First-principles data

According to r2SCAN+rVV10, the band of the Si-O stretch of OH bonded to Si (mixed with the motion of the slab's own bonds; the higher in wavenumber of 2 such; one mode per cell) at the reacting site before the step O-Hf(C5H5)(NMe2)2* → O-HfH(C5H5)(NMe2)* + MeN=CH2 (earlier: HfCp(NMe2)3 binds at O-H and loses NMe2 as HNMe2) on alpha-cristobalite SiO2 (101) surface carrying 4.9 × 10¹⁴ single silanols/cm² (computational cell 1.6 nm² in area) has a mean bond distance of the stretching bonds of 1.609 Å, a Cartesian spring constant between the bonded atoms along the internuclear axis of 27.8 eV/Å² and a relative weight of the specified vibration in the band of 62 %. According to rev-vdW-DF2, the band of the N-C stretch of CH2 bonded to C and N (mixed with the N-C stretch of CH3 bonded to N; the higher in wavenumber of 2 such; 2 modes per cell) at the reacting site after the step Hf(NEtMe)4 → Hf(NEtMe)3* + NEtMe* on bare Si(100), with buckled dimers (p(2×2)) (1.2 nm² cell) (remark: the product may have lower forms) has a mean bond distance of the stretching bonds of 1.459 Å. At the rev-vdW-DF2 level, the band of the symmetric N-H stretch of weakly hydrogen-bonded NH2 bonded to Si (2 modes per cell) at the reacting site after the step N-H* + Si(nPr)Cl3 → N-Si(nPr)Cl2* + HCl on β-Si3N4(0001) with surface densities of 6.0 nm⁻² for NH2 and 6.0 nm⁻² for NH (computational cell 1.5 nm² in area) (remark: the product may have lower forms) shows a mean bond distance of the stretching bonds of 1.021 Å. According to r2SCAN+rVV10, the band of the Ge-Cl stretch of Cl bonded to Ge (mixed with the motion of the slab's own bonds; 8 modes per cell) on Cl/Ge(100)-(2×1) at 1 ML coverage (one Cl on each dimerized Ge) (computational cell 1.3 nm² in area) has a mean bond distance of the stretching bonds of 2.152 Å and a Cartesian spring constant between the bonded atoms along the internuclear axis of 13.6 eV/Å². According to r2SCAN+rVV10, the band of the O-H stretch of hydrogen-bonded OH bonded to two Hf (the lower in wavenumber of 2 such; one mode per cell) on a-HfO2 surface at a coverage of 6.7 OH/nm² (computational cell 1.2 nm² in area) (remark: one small patch, and a learned potential made the glass) has a mean bond distance of the stretching bonds of 1.026 Å, a Cartesian spring constant between the bonded atoms along the internuclear axis of 23.5 eV/Å² and a H···O H-bond distance of 1.45 Å. At the rev-vdW-DF2 level, the band of the O-H stretch of hydrogen-bonded OH2 bonded to Ga (the 5th highest in wavenumber of 5 such; one mode per cell) on GaN(0001), with OH on three in four of the top Ga atoms and H2O on the rest (1.0 nm² cell) (remark: the slab has an unscreened polarization field) shows a mean bond distance of the stretching bonds of 1.038 Å. According to DFT-PBEsol, the band of the antisymmetric C-H stretch of CH3 bonded to Si (4 modes per cell) at the reacting site after the step O-H* + SiMe2(NMe2)2 → O-SiMe2(NMe2)* + HNMe2 on hydroxylated alpha-Al2O3 (0001) carrying 15.3 × 10¹⁴ bridging OH/cm² (computational cell 1.4 nm² in area) (remark: the product may have lower forms) has a mean bond distance of the stretching bonds of 1.104 Å. At the rev-vdW-DF2 level, the band of the antisymmetric N-H stretch of weakly hydrogen-bonded NH2 bonded to Al and Hf (one mode per cell) at the reacting site after the step N-H* + Hf(NMe2)4 → N-Hf(NMe2)3* + HNMe2 on AlN(10-10), with one NH2 on each top Al and one H on each top N (0.9 nm² cell) (remark: the product may have lower forms) shows a mean bond distance of the stretching bonds of 1.033 Å. According to r2SCAN+rVV10, the band of the Si-H stretch of SiH bonded to two Ge and Si (one mode per cell) at the reacting site after the step SiH4(g) → SiH3* + H* (at the two atoms of one dimer (bare Si and bare Si)) on clean Si0.5Ge0.5(001)-2×1 (computational cell 2.5 nm² in area) (remark: the product may have lower forms) has a mean bond distance of the stretching bonds of 1.493 Å and a Cartesian spring constant between the bonded atoms along the internuclear axis of 16.1 eV/Å². At the DFT-PBEsol level, the band of the Zr-F stretch of F bonded to Zr (6 modes per cell) on fluorinated monoclinic ZrO2(-111), with 18.0 F per nm² (computational cell 1.3 nm² in area) shows a mean bond distance of the stretching bonds of 1.888 Å.